Calculated properties

Calculations on beta-gallium selenide (P63/mmc) (uniaxial [11-20] strain of -2%) with HSE06+D3 yield an average transverse strain of 0.381 %.

Calculations on Sn4S5Se2Te (P3m1) (uniaxial [11-20] strain of -2.25%) with r2SCAN+D3(BJ) yield an average transverse strain of 0.631 %.

With DFT (PBEsol), we obtain for O3-NaCoO2 (R-3m) (+0.5% uniaxial strain along [1-100]) an average transverse strain of -0.120 %.

With HSE06 hybrid DFT, we obtain for Ga5Al2Sb7 (I-4m2) (-1.2% uniaxial strain along [001]) an average transverse strain of 0.385 %.

Calculations on ZnCd2S2Te (P3m1) (uniaxial [1-100] strain of +0.75%) with r2SCAN meta-GGA yield an average transverse strain of -0.246 %.

With DFT (PBEsol), we obtain for CoNi4 (R-3m) (+2.4% uniaxial strain along [0001]) an average transverse strain of -0.475 %.

Calculations on VTiCSi (P-3m1) (uniaxial [0001] strain of -0.8%) with r2SCAN meta-GGA yield an average transverse strain of 0.243 %.

Calculations on GaNiHf (P-62m) (uniaxial [0001] strain of +1%) with r2SCAN meta-GGA yield an average transverse strain of -0.335 %.

With DFT (PBEsol), we obtain for zircon gadolinium vanadate (uniaxial [001] strain of -1.6%) an average transverse strain of 0.487 %.

Calculations on Nb3Te2 (I4/mmm) (uniaxial [110] strain of +0.75%) with r2SCAN+D3(BJ) yield an average transverse strain of -0.180 %.

Calculations on GaAlAu10Sr2 (P-4m2) (uniaxial [001] strain of -1%) with r2SCAN meta-GGA yield an average transverse strain of 0.335 %.

With r2SCAN+D3(BJ), we obtain for beta-InSe (P63/mmc) (+1% uniaxial strain along [0001]) an average transverse strain of -0.109 %.

Calculations on B6PBi3Sb2 (P3m1) (uniaxial [1-100] strain of +1.6%) with r2SCAN meta-GGA yield an average transverse strain of -0.264 %.

With r2SCAN meta-GGA, we obtain for RuFeK2O6 (R3m) (uniaxial [0001] strain of -0.5%) an average transverse strain of 0.040 %.

Calculations on NiPt2Ta (I4/mmm) (uniaxial [001] strain of +2%) with r2SCAN meta-GGA yield an average transverse strain of -0.689 %.

Calculations on Ga5CoLu (P4/mmm) (uniaxial [110] strain of -0.8%) with r2SCAN meta-GGA yield an average transverse strain of 0.218 %.